Computed values

[r²SCAN] CrGa (space group R-3m): incompressibility = 85 GPa
[r²SCAN] MoB2O6 (space group Cm): calculated band gap Eg = 3.38 eV
[r2SCAN+U] Ni2FeSbO6 (space group R3): shear modulus μ = 85 GPa, modulus of elasticity = 222 GPa
[r2SCAN+DMFT at 600 K with a fixed double counting] Co2HfAl (space group Fm-3m), double counting: fixed, bands: r2scan, kelvin: 600: magnetic-ion contribution to the states at the poorer edge of the DMFT gap (0 if there is no gap or a wide band sets it) = 0.00 %
[r2SCAN+rVV10] AgHg2InTe4 (space group I-42m): volumetric mass density = 6.91 g/cm³, E_compound − E_competing phases = 1 meV/atom, cohesive energy of the solid = 2.41 eV per atom
[r2SCAN+rVV10] ZrNbFe2Co2Ga2 (space group P-4m2): volumetric mass density = 8.52 g/cm³, E_compound − E_competing phases = 148 meV/atom, cohesive energy of the solid = 5.10 eV per atom, DOS at the Fermi level = 0.41 per eV per atom
[r²SCAN] TiSiTe3 (space group P-1): incompressibility = 20 GPa
[r²SCAN] K4Ag3NiTe4 (space group P-42m): average volume per atom = 29.6 Å³/atom
[r2SCAN+U] SrMnO3 (space group C2221): volumetric mass density = 5.42 g/cm³, E_compound − E_competing phases = -32 meV/atom
[r²SCAN] Ca2CuFeO3S (space group P4/nmm): energy gain ΔE of the spin-spiral (SS) state vs. the lowest collinear state = 0.0 meV per magnetic atom, portion of the energy cost of twisting the magnetic order offset by frustrated couplings = 100 %, canting angle from collinear alignment of the spin spiral's closest spins that rotate relative to each other = 0.00 degrees, spin-spiral twist rate q = 0 ° per nm
[r²SCAN] PdZrO3 (space group P21): average volume per atom = 12.0 Å³/atom
[r2SCAN+U] Li3Mg2Mo3O8 (space group I213): incompressibility = 135 GPa
[r2SCAN+U] T′-La2CuO4 (space group I4/mmm): calculated band gap Eg = 0.74 eV
[r2SCAN+rVV10] TaPd2Se4 (space group Pmc21): average volume per atom = 22.2 Å³/atom
[r2SCAN+rVV10] Mg2CrBi (space group I4/mmm): magnetic moment = 1.14 μB per atom
[r2SCAN+rVV10] NbTeF2 (space group Cmcm): magnetic moment = 0.00 μB per atom
[r²SCAN] Co7Fe2Si3O16 (space group R3m): average volume per atom = 9.8 Å³/atom
[r2SCAN+U] Zn3VO5 (space group P21): average volume per atom = 11.1 Å³/atom
[r2SCAN+U] ferric oxide (space group P4122): magnetic moment = 0.50 μB per atom [observed: Fe2O3 (γ): saturation moment per atom = 0.46 μB (0 K)]
[r2SCAN+rVV10] Pt2Se (space group Pm-3n): magnetic moment = 0.00 μB per atom
[r2SCAN+rVV10] Cu2MgSnS4 (space group I-42m), (001) surface (remark: may be polar): E_surf = 1.25 J m⁻²
[r²SCAN] Li2CuF6 (space group P42/mnm): volumetric mass density = 3.47 g/cm³, E_compound − E_competing phases = 26 meV/atom, cohesive energy of the solid = 3.52 eV per atom
[r2SCAN+DMFT at 600 K, paramagnetic] LiAlV2S6 (space group C2), double counting: following, bands: r2scan, kelvin: 600: max. long-lived local moment mz (DMFT, PM phase) = 1.18 μB, largest equal-time local moment along one axis in DMFT = 1.88 μB
[r2SCAN+rVV10] NiRuTaTe2 (space group P21/m): volumetric mass density = 9.66 g/cm³, cohesive energy of the solid = 5.33 eV per atom, DOS at the Fermi level = 0.434 per eV per atom